According to r²SCAN ΔSCF, a Ta_Hf center in HZO [Pc, monoclinic] (polar orthorhombic phase, Hf and Zr in alternate (001) planes, charge +1, atom: Zr with 7 O at 2.08 to 2.26 Å, 3.7 Å from the defect) (remark: such values missed their lab check, which had only other elements) has an EB(Zr 3d) − EB(Zr 3d, perfect crystal) of 0.22 eV, an initial-state component of the zirconium 3d XPS chemical shift, referenced to the defect-free host of 0.24 eV and a final-state term of the Zr 3d CLS (referenced to the defect-free bulk) of -0.02 eV.
At the r²SCAN+rVV10 level, the removal of one surface atom as TiO2(g) on initially clean TiN(100) with 8.4 nm⁻² N exchanged for O (periodic surface cell, 0.71 nm² in area) (remark: not checked against measurements; an upper bound; r2SCAN+rVV10's magnetism here may be an artefact) shows a ΔE_removal at the most favorable site found, with any ligands drawn from the surface of 10.16 eV.
At the r2SCAN meta-GGA level, an O atom (of a hydroxyl; neighbours Zn at 2.05 Å (which has 4 O), Zn at 2.05 Å (4 O), Ga at 2.19 Å (5 O); H at 0.977 Å; 0.98 Å from the defect) at interstitial H (charge +1; as a hydroxyl; nearest metals Zn at 2.4 Å, Zn at 2.4 Å, Zn at 2.5 Å, Ga at 2.6 Å and Ga at 2.7 Å) in amorphous Ga-Zn oxide (Ga:Zn = 1:1) (remark: such values missed their lab check; a learned potential made the glass; includes a lasting rearrangement of the glass) shows a C_Q(¹⁷O) of -5.29 MHz and an asymmetry parameter of the nuclear quadrupole interaction of 0.49.
At the HSE06-D3(BJ)//r²SCAN+rVV10 level, the etch step *AlF + HF(g) → *AlF-F + H (on 1 N) (HF splitting its H-F bond) on AlN(0001), with three F for every four top Al atoms (site with one N having initial d(N–Al) = 1.91, 1.91, 1.91, 1.91 Å, cell area 1.00 nm²) (remark: one edge is a state of the slab's back; the polar slab has an unscreened field) shows a computed gap between the highest occupied and lowest unoccupied levels of the thin slab before reaction, including surface states of 3.95 eV, a HOMO level of the slab before the etch step (E_vac = 0) of -9.03 eV, an E_LUMO (slab, before reaction, vs. vacuum) of -5.08 eV and a computed post-reaction thin-slab bandgap (products adsorbed, surface states included) of 3.95 eV.
According to rev-vdW-DF2//r²SCAN+rVV10, MoCl5 adsorbed on a full inhibitor layer of butylsilane (bound by SiH3(nBu) + H* → SiC4H11* + H2; 2.7 per nm²) on amorphous Al2O3 with 7.2 OH per nm² (1.11 nm² cell) (remark: not checked against measurements; one patch of a glass that a learned potential made; the slab has a lower form) has an energy of molecular adsorption, with negative values meaning bound of -0.88 eV.
According to ωB97M-V/SMD//B3LYP-D4, the intermediate in the aqueous cleavage of the Si-O bond of Si(OH)-O at a corner of the prism Si6O9, on the edge between its two triangles, whose other corners bear H (a cluster model of SiO2) by H3PO4 (3 further explicit waters, etchant at 1 mol/L, associative path; at this point: adduct) has a Si-O Wiberg bond order (bond to the leaving group) of 0.64, an intrinsic atomic orbital (IAO) charge on the Si center of 1.87 e and a leaving O atom charge (IAO) of -1.01 e.
At the r2SCAN meta-GGA level, P21/c HfO2 co-doped with 6.25% Gd and 6.25% Sc on the cation sublattice, charge-compensated by vacancies on 3.12% of O sites (fully relaxed, single Hf28Gd2Sc2O62 SQS) (remark: not checked against measurements) shows a mean optical dielectric constant of 4.46.
According to ωB97M(2)//PBE0-D3(BJ), the gas-phase reaction CoCp(vtms)(CO) → CoCp(vtms) + CO (vtms: vinyltrimethylsilane) (remark: this method missed its lab check; the functionals disagree widely; far from the other functionals) has a bond-breaking enthalpy at 298 K of 281.8 kJ/mol.